First-principles data

rhombohedral ZnSnBr6 [R3, no. 146], 2D sheet, 2 layers thick
functional: PBE+D3
CBM depth below vacuum: 5.53 eV